Computed values

r2SCAN+rVV10 predicts that trigonal ordered Hf0.5Zr0.5STe (P-3m1, trigonal) (+1.5% equibiaxial strain in (0001), other strain components zero) has a mean distance to the nearest neighbour of 2.736 Å, a shortest distance from Hf to its first shell of neighbours of 2.862 Å and a longest distance from Hf to its first shell of neighbours of 2.862 Å. DFT-HSE06 gives trigonal LiCsGeF6 (P312, trigonal) (+3% equibiaxial strain in (0001), other strain components zero) a mean distance to the nearest neighbour of 1.983 Å, a shortest distance from F to its first shell of neighbours of 1.810 Å and a longest distance from F to its first shell of neighbours of 1.810 Å. DFT-r2SCAN predicts that monoclinic Al3BN2P2 (Cm, monoclinic) (in the Al3BN2As2 lattice) has a mean distance to the nearest neighbour of 1.895 Å and a mean distance from the P site to its first shell of neighbours of 2.180 Å. HSE06+D3 gives monoclinic HfS3 (P2_1/m, monoclinic) (+3% strain along the [100] axis, no transverse cell relaxation) a mean distance to the nearest neighbour of 2.310 Å, a shortest distance from S to its first shell of neighbours of 2.057 Å and a longest distance from S to its first shell of neighbours of 2.756 Å. DFT-r2SCAN predicts that tetragonal WO3 (P4/ncc, tetragonal) (+1% equibiaxial strain in (001)) (remark: doubtful) has a mean distance to the nearest neighbour of 1.820 Å and a shortest distance from O to its first shell of neighbours of 1.741 Å. DFT-r2SCAN gives tetragonal HfMgN2 (I4_1/amd, tetragonal) (+3.6% strain along the [100] axis, no transverse cell relaxation) a mean distance to the nearest neighbour of 2.188 Å, a shortest distance from Hf to its first shell of neighbours of 2.178 Å and a longest distance from Hf to its first shell of neighbours of 2.284 Å. DFT-r2SCAN gives hexagonal Sc2N (P6_3mc, hexagonal) (+3.6% equibiaxial strain in (11-20), other strain components zero) a mean distance to the nearest neighbour of 2.233 Å, a shortest distance from N to its first shell of neighbours of 2.220 Å and a longest distance from N to its first shell of neighbours of 2.314 Å. rVV10 gives trigonal ReSeTe (P3m1, trigonal) (in the CrSeTe lattice) a mean distance to the nearest neighbour of 2.620 Å and a mean distance from the Re site to its 6 nearest neighbours of 2.655 Å.